First-principles data

r2SCAN+rVV10 predicts that GaB2N2P (Fmm2) has a volume of 11.8 Å3/atom.

HSE gives HfZr2TiO8 (C222, orthorhombic) a calculated energy gap of 4.54 eV.

HSE predicts that IrSbSe (P21/c, monoclinic) (constrained to the IrSbTe lattice) has a calculated energy gap of 0.65 eV.

SOGGA predicts that Lu6Se5 (C2/m, monoclinic) (-0.8% (001) biaxial strain) has a calculated energy gap of 0.00 eV.

r²SCAN predicts that FeNi2Au (R-3m, rhombohedral) (+1.5% biaxial strain in (0001), no Poisson relaxation) has a total magnetic moment per atom of 1.13 μB per atom.

PET-MAD-S 1.6 (machine-learned potential) predicts that NaAu3ZrTe4 (P-42m, tetragonal) (-1.2% (100) biaxial strain) has an energy relative to the unstrained structure of 1.584 meV atom⁻¹ and a direction-averaged in-plane stress σ_ip (positive for tension) of -0.674 GPa.

rev-vdW-DF2 predicts that CoTeI (P21/m, monoclinic) has a B_0 of 32 GPa.

r2SCAN+rVV10 gives Na3CrI6 (P-31c, trigonal) (remark: doubtful: it includes the strain energy of another functional's geometry) an E_f of -1.33 eV atom⁻¹.

GGA-PBEsol predicts that HfZr2Pd4As4 (Pm) (+0.75% uniaxial strain along [001]) has a calculated energy gap of 0.00 eV.

HSE gives HgCd3Zn4Te8 (R3m, rhombohedral) (under +1.2% shear between [0001] and [1-100]) a nearest-neighbor distance averaged over all atoms of 2.706 Å, a smallest first-neighbour distance of zinc of 2.656 Å and a maximum distance from Zn to its first-shell neighbors of 2.719 Å.

GGA-PBEsol predicts that Sc4RhNi2Zn (R-3m, rhombohedral) has an elastic tensor component C33 of 185.1 GPa, an elastic tensor component C44 of 50.84 GPa, a ν_H of 0.310, a polycrystalline longitudinal sound velocity of 5.517 km/s, an isotropic aggregate V_S of 2.895 km/s and a Debye temperature from elastic wave velocities of 381.2 K.

PBEsol+DMFT gives HfZrMoO6 (Cm, monoclinic) a largest screened d-shell local moment in the paramagnetic phase of 1.760 μ_B and a largest equal-time local magnetic moment of any d shell of 2.171 μ_B.

SevenNet-0 (machine-learned potential) gives Li3CoC4 (Immm, orthorhombic) a B_0 of 60 GPa.

DFT-LDA gives Ta4TiCrFe2 (P4/mmm, tetragonal) a calculated energy gap of 0.00 eV.

SOGGA11 predicts that CrAgNi2 (F222) (remark: doubtful: it includes the strain energy of another functional's geometry) has an E_f of 0.31 eV atom⁻¹.

r²SCAN predicts that AgFeSnSe4 (Imma, orthorhombic) (+1% (001) biaxial strain) has a total magnetic moment per atom of 0.14 μB per atom.